crystal & space group & case & theory & net magnetization [μ_B/atom] \\
\hline
(11-20)-oriented rhombohedral Co$_2$PdNi$_5$ surface & R3m & 5.0 Å thick & r2SCAN & 1.05 \\